First-principles data

We ran r2SCAN meta-GGA on F impurity at the fcc-Cu Σ13(431)[-111] STGB (solute swapped for a Cu atom 1.2 Å from the plane of the boundary, one per 0.98 nm² of boundary area) (remark: this method missed its lab check; the solute relaxes over 1 Å off that site) and found that its segregation energy from a substitutional site in bulk Cu (negative if bound) is -0.76 eV.